V_O defect in amorphous InGaZnO₄ generated with a cooling rate of 3 K/ps, mean over O sites bonded to 2 Ga + 1 Zn by r²SCAN (remark: a learned potential made the glass; not checked against measurements) => ΔE_site relative to the average oxygen site (charge +2) 0.16 eV
B substituting for Si at the Σ5 (210)[001] symmetric tilt grain boundary in fluorite NiSi2, one solute atom per 1.30 nm² by GGA-PBEsol (remark: not checked against measurements; the fracture surfaces are metastable; the cut leaves faces that lie above the crystal's plain ones) => Rice-Wang ΔW_sep per solute, no solute migration to a better surface site after cleavage (< 0 embrittling) 0.48 eV
C54 TiSi2(001) under a thin melt-quenched TaN layer, layer of 45 atoms per nm², mean of 2 samples, 157 Å² surface cell, with a the shortest axis and c the longest by LAK + Boltzmann transport (remark: the same calculation in r2SCAN missed its lab check on pure metals; a learned potential made the layer; the bare face reconstructs in this cell) => degree of diffuse electron scattering, 1 - p (0 when purely specular) 0.818, dρ/d(1/t) per surface in the thick-film limit, averaged over transport directions 13.39 μΩ cm nm, surface-scattering contribution to the resistivity–thickness product per surface, thick-film limit, current along [100] 14.74 μΩ cm nm, surface-scattering contribution to the resistivity–thickness product per surface, thick-film limit, current along [010] 12.01 μΩ cm nm
adsorbed TaF₄ on Al-terminated Al₃Ta(110) by r²SCAN+rVV10//rev-vdW-DF2 (remark: the same calculation in rev-vdW-DF2 missed its lab check on binding energies) => adsorption Gibbs free energy ΔG_ads(T, p) at T = 200 °C and p = 10 Pa, harmonic approximation -1.90 eV, adsorption Gibbs free energy ΔG_ads(T, p) at T = 300 °C and p = 10 Pa, harmonic approximation -1.61 eV, adsorption Gibbs free energy ΔG_ads(T, p) at T = 400 °C and p = 10 Pa, harmonic approximation -1.33 eV